First-principles data

crystal  symmetry  system  functional  remark  result
SrNiAl₂(110)  No. 63  7.7 Å thick  r²SCAN+rVV10  -  surface energy γ 1.25 J/m^2
Cs₄HgP₂  No. 166  neutral P on the Hg site (P_Hg), 28-atom supercell, referenced to the pure elements  r²SCAN+rVV10  doubtful: it includes the strain energy of another functional's geometry  defect formation energy 0.21 eV